First-principles data

Formula; Theory; Remark; Reaction free energy with each gas at 1 bar (200 °C) [eV]; Reaction free energy with each gas at 1 bar (300 °C) [eV]; Reaction free energy with each gas at 1 bar (400 °C) [eV]
reaction 1/2 [RuF5]2(g) + 5/2 N2H4(g) → Ru(s) + 5/2 NHNH(g) + 5 HF(g); rev-vdW-DF2; this method missed its lab check, putting depositions too far uphill; -3.58; -4.21; -4.85